First-principles data

* Cu6ZnGe (P-6m2): DFT-PBEsol DOS within ~0.2 eV of EF 0.303 states/eV per atom